Calculated properties

Compound	Case	Method	Remark	Relative energy of the impurity substituting for O at the interface, referenced to the main interface site [eV]
N in place of Si at the interface of SiO2 on Si(111), abrupt model	1.95×10¹⁴ per cm²	HSE06 hybrid DFT	another sort of site lies lower; energies inside the oxide are probably several eV too high; an idealized interface; this method failed its lab check	-0.36